With HSEsol, we obtain for HfTi₂Cr₂N₅ (R3̄m) (remark: not the ground state) a highest spin moment of any atom of 2.284 μB.